Simulation summary

Crystal  Space group  System  Method  Remark  Result
gas-phase electron-impact dissociative ionization e + C2F5I → CF2I⁺ + CF3 + 2e  -  parent molecule: pentafluoroiodoethane  CCSD(T)//ωB97X-D3(BJ)  -  thermochemical threshold energy at 0 K 11.98 eV
LaF3 (0001)  -  ligand transfer F* + Al(CH3)3 → CH3* + AlF(CH3)2, which hands CH3 to a top La atom (originally bonded to 9 F), surface unit cell of 1.33 nm²  r2SCAN+rVV10  this method missed its lab check on barriers; a higher saddle may lie on the way; a lower path may exist  activation barrier (from the adsorbed state) 1.63 eV; transition-state energy (relative to the separated reactants) 0.07 eV; reverse barrier (from the adsorbed products) 0.42 eV
N(Si)2 dangling-bond defect near the Si(001)/Si4O5N2 interface  -  4.6 Å into the amorphous Si4O5N2 from interface 2, total charge 0, reaction: N-H + H′2 → N-H′ + HH′  r2SCAN+rVV10 + transition-state theory with a kT/h prefactor  one path at one site in one model; not checked against measurements  log10 of the zero-point-corrected reverse rate per second (at 125 °C) -24.9; log10 of the zero-point-corrected reverse rate per second (at 400 °C) -9.2
monoclinic (P21/c) HfO2 with Gd on 6.25% of the cation sites, Sc on 6.25% of the cation sites and compensating vacancies on 3.12% of the O sites  -  stress-free, one quasi-random Hf28Gd2Sc2O62 cell  DFT (PBEsol)  not checked against measurements  mean optical permittivity 4.84
non-crystalline In–Ga–Zn oxide with [In]:[Ga]:[Zn] = 3:1:2  -  O atom (bonded to 2 In and 2 Zn; 3.30 Å from the defect) at an O vacancy (charge 0; the missing O was bonded to 1 In, 1 Ga and 2 Zn; nearest metals In at 1.4 Å, Zn at 1.8 Å, Zn at 2.6 Å, Ga at 3.0 Å and Ga at 3.6 Å)  r2SCAN meta-GGA  not checked against measurements; a learned potential made the glass; with the core hole its sign may differ  initial-state O 1s binding-energy shift (relative to its element's mean in the defect-free film) -0.17 eV; initial-state O 1s binding-energy shift (relative to the same atom without the defect) -0.03 eV
bare Cu(111) surface  -  O atom (bonded to 3 Cu of the surface) of reacted O3 (split into O2 (on Cu) and O (on Cu)), θ = 1.14 nm⁻²  r2SCAN on r2SCAN+rVV10 geometries  other products may be lower  Bader charge of O (ground state) -0.95 e; Bader charge of O (with the core hole, counting its charge) -0.71 e; adsorbate's gain of Bader electrons with the core hole (which overstates the charge transfer) 0.78
IrAl  Pm-3m, No. 221  freestanding 3.03 nm (111) film, 35 atomic layers thick, Al-terminated top and bottom, current in the [10-1] direction at 300 K  PBEsol on rescaled r2SCAN geometries  not checked against measurements  ballistic conductance per width 11.8 G₀/nm; ballistic conductance per cross-sectional area 0.302 ×10¹⁵ S/m²; ratio to the bulk's ballistic conductance per area 0.942; ratio to the bulk's conductivity (at the same constant relaxation time) 0.763
Si  Fd-3m, No. 227  under [210] uniaxial tensile stress  DFT (PBEsol)  -  true tensile stress (at 15% tensile strain) 16.5 GPa; true tensile stress (at 17.5% tensile strain) 17.5 GPa; true tensile stress (at 20% tensile strain) 17.3 GPa; true tensile stress (at 22.5% tensile strain) 16.6 GPa